Calculated properties

- ferroelectric orthorhombic HfO$_{2}$, pair made of magnesium replacing hafnium and a missing oxygen atom, charge -1, spin 1/2, on the O site with 3 Hf at a mean 2.10 Å, about C1 symmetry, nucleus: Hf with 6 O at 2.01 to 2.23 Å, 3.56 Å from the atom with the most spin: PBEsol on HSE06 geometries (remark: hardly checked against measurements for such a metal; the electron may be partly the host's own; the orbital term is left out, and may be large; the isotropic part lacks core polarization) isotropic hyperfine coupling constant of ¹⁷⁷Hf 103 MHz, axial part (A∥ − A$_{iso}$)/2 of the ¹⁷⁷Hf hyperfine tensor 10.4 MHz